First-principles data

| crystal | space group | system | theory | remark | result | experiment |
|---|---|---|---|---|---|---|
| CoAg | P3m1 | (11-20) surface, 4.0 Å film | GGA-PBEsol | - | surface energy 1.62 J/m² | - |
| Pb₃SnS₄ | P2₁/m, no. 11 | (010)-oriented surface, film thickness 8.3 Å | HSE | - | theoretical smallest direct gap 2.074 eV | - |
| CoCu₄ | R-3m, no. 166 | - | r²SCAN | - | net magnetic moment 0.36 μB per atom | - |
| Ba₂Ag₂Se₃ | P-1, no. 2 | Pb at the Ag position (site 2 of 2), on 1 of 8 sublattice sites | HSE | - | substitution energy 1.30 eV | - |
| Sb₅Se₈ | F-43m, no. 216 | - | r²SCAN+D4+SOC | doubtful: it includes the strain energy of another functional's geometry | formation energy -0.18 eV per atom | - |
| γ-Mg₂SiO₄ | - | Sr at the Mg position, on 1 of 8 sublattice sites | r²SCAN+D3(BJ) | - | theoretical widest gap near the Fermi level 4.816 eV; theoretical gap between filled and empty levels 4.816 eV | undoped Mg2SiO4 (forsterite, Pnma): optical gap = 7.5 eV (single crystal, onset of absorption, possibly excitonic, band gap may be higher, optical transmission) |
| MoO3-II | P21/m | P substituting for Mo, 6.25% P | vdW-DF-cx | - | theoretical widest gap near the Fermi level 1.496 eV; theoretical gap between filled and empty levels 0.314 eV | undoped MoO3 (Pnma): optical gap = 3.05 eV (approximate) |
| ordered Ga₀.₃₇₅Al₀.₆₂₅As | Pm, no. 6 | neutral As antisite on the Ga site (site 2 of 3), periodic cell with 64 atoms | r²SCAN | - | theoretical widest gap near the Fermi level 0.718 eV; theoretical gap between filled and empty levels 0.718 eV | - |
| K2CuPbN6O12 | Fmmm | neutral K vacancy, 44-atom cell | HSEsol | - | net spin moment of the cell 3 μB | - |
| ordered GeS₀.₂₅Se₀.₇₅ | P2₁/m, no. 11 | 2D slab, 1L | GW (G₀W₀@r²SCAN) | - | theoretical smallest direct gap 2.283 eV | - |
| RhNiAuIn | F-43m, no. 216 | Cd at the Au position, on 1 of 8 sublattice sites | r²SCAN | - | density of states within about 0.4 eV of the Fermi level 0.528 states/eV per atom | - |
| SrHfP2 | R3m | neutral Sr vacancy, 28-atom cell | r²SCAN+rVV10+SOC | - | density of states within about 0.4 eV of the Fermi level 0.230 states/eV per atom | - |
| Pd₂Ag₅ | C2/c, no. 15 | - | PET-OMat-S (machine-learned potential) | - | lowest optical phonon at the zone centre (negative if imaginary) 66.14 cm⁻¹ | - |
| m-HfO₂ | - | (100)-oriented surface, film thickness 10.0 Å | DFT-LDA | - | ionization potential 7.59 eV | - |
| ordered Zn₀.₂₅Hg₀.₇₅S | P6₃mc, no. 186 | - | HSE12s | - | theoretical band gap 1.16 eV | - |
| Hf4Ti4C5 | R3m | Si substituting for C (site 3 of 3), 1 in 10 | PET-MAD-S 1.6 (machine-learned potential) | - | substitution energy 2.24 eV | - |